DFT results

## an O vacancy with added 2 F near the interface of amorphous HfO2 on amorphous SiO2, 5.5 Å into the amorphous HfO2 from interface 1
r2SCAN results
remark: one site in one model; a lower structure may be missing; not checked against measurements
total energy gain from adding 2 free F atoms, with the Fermi level at the top of the valence band of amorphous HfO₂: 6.28 eV
binding energy of 2 F relative to free atoms (positive = bound), with the Fermi level at midgap of amorphous HfO₂: 10.73 eV